DFT results

* Au-Zn compound Au4Zn [R-3m], (0001) surface plane, thickness t = 11.4 Å: r2SCAN (remark: doubtful) work function Φ 5.14 eV